DFT results

Cl adsorbed on W(110), most favorable site, 1.8 Cl atoms nm⁻²; rev-vdW-DF2; perpendicular height of chlorine measured from the outermost atoms of the clean surface 1.93 Å; nearest-neighbor Cl–W distance 2.49 Å; Bader charge on Cl -0.59 e